Calculated properties

Formula, Space group, Case, Functional, VBM depth below vacuum [eV]
(0001)-oriented SrCrTeO₆ surface, "P312, no. 149", "outermost layer half a layer of Sr, subsurface 3 O, from the bulk band edges", DFT-HSE06, 5.08
ilmenite-type MnGeO3, R-3, "(01-12) surface, ending in O over O and Mn, from the bulk band edges", DFT-HSE06, 6.40
(112)-oriented Cs₄TlSbCl₁₂ surface, "I4₁/amd, no. 141", "outermost layer Cs₂Cl₆, subsurface TlSb, from the bulk band edges", DFT-HSE06, 6.99
(100)-oriented Ge₄SiS₆ surface, "Cc, no. 9", "outermost layer S, subsurface Ge, from the bulk band edges", r2SCAN+rVV10, 5.70
Mg3ZnO4, Pm-3m, "(310) surface, ending in half a plane of Mg2O2 over MgZnO2, from the bulk band edges", DFT-r2SCAN, 4.55
(011̄2)-oriented FeCrO₃ surface, "R3̄, no. 148", "outermost layer 2 O, subsurface Fe, from the bulk band edges", DFT-HSE06, 6.45
AuP10, P-1, "(100) surface, ending in 2 P over 2 P and AuP, from the bulk band edges", DFT-HSE06, 5.18
monoclinic GaAlO3, C2/m, "(20-1) surface, ending in half a plane of Al over 2 O, from the bulk band edges", DFT-HSE06, 8.53
BeSnAsP, Cc, "(010) surface, ending in P over Be, from the bulk band edges", DFT-HSE06, 5.40
(100)-oriented manganese(II) metaphosphate surface, "C2/c, no. 15", "outermost layer O, subsurface O and O, from the bulk band edges", DFT-HSE06, 8.29
(100)-oriented Ba₃AlO₄F surface, "Pnma, no. 62", "outermost layer O, subsurface Ba, from the bulk band edges", DFT-r2SCAN, 4.75
(100)-oriented Ta₂Pt₃S₈ surface, "Pbam, no. 55", "outermost layer S, subsurface Pt, S, S, Ta and S, from the bulk band edges", DFT-r2SCAN, 5.58